When a surface Hf atom (bonded to 6 O, and to F of the adsorbate; 0.9 Å below the adsorbate-free surface's top heavy atom; one of 2 alike) beside reacted F2 (split into 2 × F (on Hf)) on hydroxylated m-HfO2(001) at a bridging OH coverage of 7.6 nm⁻² (coverage 0.95 × 10¹⁴ cm⁻²) is calculated with r2SCAN ΔSCF on r2SCAN+rVV10 geometries (remark: its lab check passed, but had no case like this; other products may be lower; less sure for a transition metal in a compound), the core-level Hf 4f7/2 binding-energy shift (relative to the substrate's own line) is -0.13 eV, the initial-state part of the Hf 4f7/2 shift (relative to the substrate's own line) is -0.48 eV and the final-state (screening) part of the Hf 4f7/2 shift (relative to the substrate's own line) is 0.35 eV.

When the etch step (*As)2(*AsBr)InBr → the surface without it + InBr(g) (InBr leaving; once the site has reacted with 1 Br2) on bare InAs(110) (1.57 nm² cell) is calculated with HSE06-D3(BJ)//r2SCAN+rVV10 (remark: not checked against measurements; the products lie above the transition state; the saddle covers only part of the step), the activation barrier is 2.29 eV and the overall barrier (largest rise from any state to a later one, desorption included) is 2.84 eV.

We ran r2SCAN ΔSCF on a Zn atom (with a share of the trapped electrons; neighbours O at 1.95, 1.98 and 2.02 Å; nearest metal In at 2.63 Å; 2.2 Å from the defect) at an O vacancy holding one H (charge -1; as H on metal; the missing O was bonded to 1 In, 1 Ga and 1 Zn; nearest metals Ga at 1.7 Å, In at 2.0 Å, Zn at 2.2 Å, Ga at 3.2 Å and Ga at 3.7 Å) in amorphous phase of In-Ga-Zn-O with 1:4:1 cation stoichiometry (remark: not checked against measurements; a learned potential made the glass; metals trap two of the electrons, and in HSE06 such forms are almost never as stable as charge +1; without the cell's charged background, about 0.2 eV higher per unit of positive charge) and found that its core-level Zn 2p binding-energy shift (relative to its element's mean in the defect-free film) is -0.02 eV.

We ran ωB97M-V/SMD//B3LYP-D4 on the second transition state in the aqueous cleavage of the Si-O bond of Si(OH)2F-OH by HF with H3PO4 (3 further explicit waters, etchant at 1 mol/L, its parts already together, associative path; at this point: H transfer) and found that its Si-O Wiberg bond order (bond to the leaving group) is 0.66, its intrinsic atomic orbital charge on the central Si is 1.97 e and its intrinsic atomic orbital charge on the leaving O is -0.86 e.

We ran GGA-PBEsol on Sc on Nb's site at the 1/2⟨111⟩ 71° mixed dislocation in Nb [Im-3m] (Burgers vector 1/2⟨111⟩, line along ⟨111⟩, glide plane (110), one defect per 8.5 Å of line) and found that its distance from Sc to its nearest atom (at the core) is 2.87 Å, its Löwdin charge of Sc (at the core) is 0.36 e, its distance of its best site from the core's centre is 2.3 Å and its excess Voronoi volume of its best site in the clean core is 10.0 %.

When a calcium dopant on an aluminum site adjacent to a hafnium dopant on an aluminum site in AlN (charge +1, spin 1/2, about C1 symmetry, nucleus: Al with 4 N at 1.85 to 1.90 Å, 1.9 Å from the atom with the most spin, the higher in isotropic coupling's size of 2 such) is calculated with DD-PBE0 on HSE06 geometries, the quadrupole coupling eQVzz/h of ²⁷Al is 6.56 MHz and the net spin on the atom (in its Voronoi cell) is -0.005 electrons.

We ran HSE on a manganese dopant on a zinc site in ZnSe (lowest-energy configuration for each charge state) (remark: not checked against measurements) and found that its change in formation energy at a hydrostatic volume change of -1.5% (charge 0) is 32 meV, its change in formation energy at a hydrostatic volume change of +1.5% (charge 0) is -32 meV, its change in formation energy at -2% biaxial strain in the (001) plane (charge 0) is 33 meV, its change in formation energy at +2% biaxial strain in the (001) plane (charge 0) is -39 meV, its change in formation energy at -1% strain under uniaxial stress along [110] (charge 0) is 9 meV and its change in formation energy at +1% strain under uniaxial stress along [110] (charge 0) is -10 meV.

We ran r2SCAN-D4/SMD//B3LYP-D4 with no outer waters and a literature proton hydration energy on the formation of neutral [Mg(NO3)(OH)(H2O)4] and H⁺ from the [Mg(NO3)(H2O)5]⁺ cation in water (ligand, in any protonation state: nitrate) (remark: the same calculation in ωB97M-V/SMD missed its lab check; the method's mean absolute error on like measurements is 4.0 log units) and found that its pKa at 25 °C is 12.8.

When monoclinic (P21/c) HfO2 with Y on 3.12% of cation sites and H on 1.56% of anion sites (zero pressure, one Hf31YO63H SQS) is calculated with DFT-LDA (remark: not checked against measurements), the energy relative to the polar Pca21 phase is -45.9 meV per formula unit.

We ran r²SCAN on interstitial Na in Ti2AlN [P63/mmc] (remark: not checked against measurements) and found that its solution energy (against bulk Na) is 4.85 eV.

When TaI5(a) → TaI4(a) + I(a) on Si-terminated TaSi2(10-12) predosed to a coverage of 13.8 H atoms/nm² (lateral cell area: 1.53 nm²) is calculated with r2SCAN+rVV10//rev-vdW-DF2 (remark: the same calculation in rev-vdW-DF2 missed its lab check on clean surfaces' barriers; the surface itself rearranges; the layer rearranges into a higher form than its reference, and a lower one may exist), the activation barrier from the adsorbed reactant is 0.83 eV and the energy of the transition state relative to the gas-phase reactant is -0.51 eV.

We ran optB88-vdW//rev-vdW-DF2 on P(CH3)3 on the (001) face of Al/Cu-terminated η2-CuAl in the b < c < a setting (remark: the same calculation in rev-vdW-DF2 missed its lab check) and found that its adsorption energy (negative if bound) is -1.42 eV and its formation energy (against CH4(g), PH3(g) and H2(g)) is -0.08 eV.

We ran rev-vdW-DF2 on the band of the Si-H stretch of SiH bonded to three Si (one mode per cell) at the reacting site after the step SiH3Cl(g) → SiH2Cl* + H* (at neighbouring atoms of two dimers in one row (bare Si and bare Ge)) on clean Si(001)-(2×1) surface (A_cell = 2.4 nm²) (remark: not checked against measurements; the product may have lower forms) and found that its infrared intensity (per cell, field normal to the surface) is 11 km/mol.

We ran LC-ωPBE-D3(BJ)/SMD//B3LYP-D4 on the Ge-H bond cleavage of cluster Ge(SiH3)3-H (SiGe model) by F⁻(aq) with NH4⁺(aq) (1 M pre-complexed etchant, +3 explicit H2O, direct reaction, no adduct formed) (remark: this method missed its lab check; the change with temperature is unreliable; ωB97M-V's barriers for Ge and SiGe are far above those from measured etch rates) and found that its log10 of the Eyring rate per bond in s⁻¹ (80 °C, 1 mol/L of preassociated etchant) is -12.1.

When layered hexagonal (held flat) ZnO with Na on 4.17% of the cation sites and Ga on 4.17% of the cation sites (stress-free, one quasi-random Zn44Na2Ga2O48 cell) is calculated with r2SCAN+rVV10 (remark: not checked against measurements), the energy relative to the wurtzite phase is 94.7 meV per formula unit.

When a fluorine dopant on a carbon site adjacent to fluorine at an interstitial site in 4H-SiC (k configuration on the C sublattice, M(q = +1) = 1 μ_B, M(q = 0) = 0 μ_B) is calculated with DD-r2SCAN (remark: such values missed their lab check), the emission width at 0 K (electron capture at charge +1) is 0.27 eV and the emission width at 0 K (hole capture at charge 0) is 0.28 eV.

We ran ωB97X-D3(BJ) on the product complex of the gas-phase ligand exchange Rh(Me-amd)(CO)2 + GeH4 → RhH(CO)2 + GeH3N(C(CH3)(NCH3))(CH3) (singlet; Me-amd: N,N'-dimethylacetamidinate) and found that its Rh-N distance (bond that the reaction breaks) is 2.11 Å, its Rh-N Mayer bond order (bond that the reaction breaks) is 0.33, its Ge-H distance (bond that the reaction breaks) is 3.62 Å, its Ge-H Mayer bond order (bond that the reaction breaks) is 0.00, its Rh-H distance (bond that the reaction forms) is 1.63 Å and its Rh-H Mayer bond order (bond that the reaction forms) is 0.84.

We ran LC-ωPBE-D3(BJ)/SMD//B3LYP-D4 with no outer waters on the aqueous conversion of [Cu(C4H5NO4)(H2O)2] (square pyramidal, doublet, ligand bound by 1 amine N and 2 carboxyl O) to [Cu(C4H5NO4)(H2O)4] (octahedral, doublet, ligand bound by 1 amine N and 1 carboxyl O) (balanced by liquid water; ligand, in any protonation state: L-aspartate) (remark: not checked against measurements) and found that its standard Gibbs energy change at 25 °C is 7.1 kJ/mol.

We ran rev-vdW-DF2 on hydrogen transfer from CH3CH2CH2* to the Sc/Si-terminated ScSi(010) surface (c < a < b axis convention) to give CH3CHCH2* and H* (remark: not checked against measurements) and found that its reaction energy (each species adsorbed separately) is 0.46 eV.

We ran GGA-PBEsol on the band of the skeletal bend at CH bonded to two C and Co (mixed with the antisymmetric Co-C stretch of CH bonded to two C and Co; 2 modes per cell) at the reacting site after the step CoCp(CO)2 → Co(C5H5)(CO)* + CO* on pristine Mo(110) slab (A_cell = 1.1 nm²) (remark: not checked against measurements; the product may have lower forms) and found that its infrared intensity (per cell, field normal to the surface) is 0.2 km/mol.

When an O atom (bonded to 1 Ga and 3 Zn at 1.87 to 2.08 Å) in amorphous phase of In-Ga-Zn-O with 5:1:3 cation stoichiometry (defect-free quenched configuration #5) is calculated with r2SCAN with semicore states (remark: such values missed their lab check; a learned potential made the glass), the quadrupole coupling C_Q of ¹⁷O is 2.89 MHz.

We ran r2SCAN on HSE06 geometries on an aluminum dopant on a boron site adjacent to a beryllium dopant on a boron site in hexagonal BN (at the measured lattice, charge +1, spin 1, about C1 symmetry, nucleus: N with 2 B at 1.42 to 1.44 Å and 1 Al at 1.78 Å, 2.83 Å from the atom with the most spin) and found that its quadrupole coupling eQVzz/h of ¹⁴N is -1.89 MHz and its net spin on the atom (in its Voronoi cell) is 0.184 electrons.

We ran rev-vdW-DF2 on an ordered monolayer of the amine C4H11N (R-NH2 → RNH2*, R = butyl) on bare Ni(111) (5.5 molecules per nm², 2 per cell) (remark: this kind of calculation missed its lab check; such tilts were far too large) and found that its mean tilt of the tails from the surface normal is 20.5 degrees.

When one HF molecule in amorphous SiOₓ with x = 1.5 (modelled as Si44O66) (at one cell's bottleneck, in a ring of 7 Si and 5 O atoms, centred 2.16 Å from the nearest atom of the undisturbed glass, closest contact H to O 1.61 Å) is calculated with r2SCAN+rVV10 (remark: the glass is a bond-switching model), the length of the hop over the barrier is 5.7 Å, the largest net move of an atom of the glass in the hop over the barrier is 0.2 Å, the barrier of that single hop from its shallower side (at coarser settings) is 0.48 eV and the barrier of that single hop from its deeper side (at coarser settings) is 0.56 eV.

We ran HSE06-D3(BJ) on r2SCAN+rVV10 geometries on one P atom on free-standing monolayer h-BN with a six-atom hole (one ring) (atom at the site where it lands) and found that its net spin moment is 1 μB and its theoretical gap between the filled and empty levels at Γ (in a periodic sheet of 66 atoms) is 2.37 eV.

We ran harmonic transition-state theory on optB88-vdW//rev-vdW-DF2 on AlI3(a) → AlI2(a) + I(a) on Al-terminated Al3Ta(110) predosed to a coverage of 17.9 Ta atoms/nm² (lateral cell area: 1.4 nm²) (remark: the same calculation in rev-vdW-DF2 missed its lab check on clean surfaces' barriers; may be too fast, as any rise to the separated fragments isn't counted; further bonds break past the saddle) and found that its log10 of the reaction probability per collision from the gas (300 °C) is 0.0.

When Ru at the Σ9 (114)[1-10] symmetric tilt grain boundary in fcc Ir (one solute atom per 1.25 nm²) is calculated with RPBE (remark: only its sign in r2SCAN was checked against measurements; the parted cell's thin grains changed as it relaxed), the Rice-Wang change in the work of separation per solute atom (negative if embrittling) (solute at its most stable site on either fracture surface) is -0.10 eV.

When Ga impurity in Nb2N [P-31m] (chemical-potential range limited by precipitation of the pure elements or by vacancies forming spontaneously, without other compounds as competing phases) is calculated with RPBE on r2SCAN geometries (remark: not checked against measurements), the equilibrium activation energy of diffusion as an interstitial, from its most stable site (Nb-rich) is 3.95 eV and the equilibrium activation energy of diffusion as an interstitial, from its most stable site (N-rich) is 5.17 eV.

When S at the Σ3 (111) symmetric tilt boundary about [1-10] in bcc W (1.44 at/nm² of solute) is calculated with RPBE (remark: the same calculation in r2SCAN missed its lab check), the segregation energy from its most stable site in bulk W (negative if bound) (most stable site) is -2.67 eV.

When an In atom (bonded to 6 O; 2.84 Å from the defect) at an O vacancy (charge +2; the missing O was bonded to 1 In and 3 Ga; nearest metals Ga at 1.8 Å, Ga at 2.3 Å, In at 2.8 Å, Ga at 3.2 Å and Ga at 3.5 Å) in a-In-Ga-O (cation ratio In:Ga = 1:2) is calculated with HSE06 on r2SCAN geometries (remark: such values missed their lab check, which had only other elements; a learned potential made the glass), the quadrupole coupling C_Q of ¹¹⁵In is 330 MHz.

We ran HSE06 on r2SCAN geometries on an O atom (bonded to 2 In and 1 Ga; 3.30 Å from the defect) at an O vacancy with one H 2.9 Å away (charge -1; as H on metal; the missing O was bonded to 1 In, 1 Ga and 2 Zn; the metals nearest to the vacant site are Ga at 1.7 Å, In at 1.9 Å, Zn at 2.2 Å, Zn at 2.3 Å and In at 3.6 Å) in amorphous In-Ga-Zn oxide (In:Ga:Zn = 3:2:1) (remark: such values missed their lab check; a learned potential made the glass; it may ionize in a larger cell; metals trap two of the electrons, and in HSE06 such forms are almost never as stable as charge +1) and found that its quadrupole coupling C_Q of ¹⁷O is 4.16 MHz.

We ran transition-state theory with Eckart tunneling on ωB97M-V//ωB97X-D3(BJ) on the vapor-phase oxidative addition (OA) step Ru(PF3)4 + CH4 → RuH(CH3)(PF3)4 (remark: this method missed its lab check on rates; may be far slower at low pressure) and found that its log10 of the rate constant in cm³ molecule⁻¹ s⁻¹ (100 °C, high-pressure limit) is -14.9, its log10 of the rate constant in cm³ molecule⁻¹ s⁻¹ (200 °C, high-pressure limit) is -14.6, its log10 of the rate constant in cm³ molecule⁻¹ s⁻¹ (300 °C, high-pressure limit) is -14.4 and its log10 of the rate constant in cm³ molecule⁻¹ s⁻¹ (400 °C, high-pressure limit) is -14.2.